## Ba2N6BrF (space group Pm, No. 6)
HSE06+BSE results
binding energy of the lowest direct exciton: 2.431 eV
refractive index at 589 nm with excitons: 1.863

## Rb3AlF6 (space group I4/m)
G0W0+BSE results
binding energy of the lowest direct exciton: 1.539 eV
refractive index at 589 nm with excitons: 1.410

## carbon disulphide (space group Cmce, No. 64), pressure: 0.5 GPa
HSE06+BSE results
binding energy of the lowest direct exciton: 2.460 eV
energy of the lowest bright exciton: 3.353 eV

## Ca2MoSeO8 (space group I-4), +1.8% shear strain between [110] and [001]
HSE06+BSE results
binding energy of the lowest direct exciton: 2.031 eV
energy of the lowest bright exciton: 4.373 eV
refractive index at 589 nm with excitons: 1.978

## HfCaSiO5 (space group C2/c, No. 15)
HSE06+BSE results
binding energy of the lowest direct exciton: 0.967 eV
energy of the lowest bright exciton: 5.784 eV
refractive index at 589 nm with excitons: 1.912

## C4Br6 (space group R-3m, No. 166), pressure: 4.5 GPa
HSE06+BSE results
binding energy of the lowest direct exciton: 0.934 eV
refractive index at 589 nm with excitons: 2.164

## C4H9NO2Se (space group P-1), at 6 GPa
HSE06+BSE results
binding energy of the lowest direct exciton: 1.125 eV
refractive index at 589 nm with excitons: 1.946

## C5H8S3 (space group C2/c, No. 15)
HSE06+BSE results
binding energy of the lowest direct exciton: 2.341 eV
energy of the lowest bright exciton: 2.609 eV

## BiLaBa2O6 (space group C2/m, No. 12)
G0W0+BSE results
remark: doubtful
binding energy of the lowest direct exciton: 0.668 eV
refractive index at 589 nm with excitons: 2.166

## Cs3AsS4 (space group I-43m)
HSE06+BSE results
binding energy of the lowest direct exciton: 1.557 eV
energy of the lowest bright exciton: 2.619 eV

## MnMg7O8 (space group P4/mmm, No. 123)
HSE06+BSE results
binding energy of the lowest direct exciton: 0.853 eV
reflectance at 589 nm: 7.756 %
refractive index at 589 nm: 1.772

## KHCl2 (space group I4/mcm, No. 140)
HSE06+BSE results
binding energy of the lowest direct exciton: 0.878 eV
energy of the lowest bright exciton: 6.180 eV
refractive index at 589 nm with excitons: 1.781

## AgSrAsS4 (space group I-4, No. 82)
HSE06+BSE results
binding energy of the lowest direct exciton: 0.765 eV
energy of the lowest bright exciton: 2.348 eV

## CaHF (space group F-43m)
HSE06+BSE results
binding energy of the lowest direct exciton: 1.871 eV
energy of the lowest bright exciton: 4.722 eV
onset of strong absorption (10 per μm): 4.508 eV
reflectance at 589 nm: 7.576 %
refractive index at 589 nm: 1.760

## CH3GeNO (space group Pnma, No. 62)
HSE06+BSE results
binding energy of the lowest direct exciton: 2.338 eV
energy of the lowest bright exciton: 4.662 eV
refractive index at 589 nm with excitons: 1.742

## monoclinic AlNbO4 (space group C2/m), +3% shear strain between [100] and [010]
HSE06+BSE results
binding energy of the lowest direct exciton: 1.100 eV
energy of the lowest bright exciton: 4.523 eV
refractive index at 589 nm with excitons: 2.075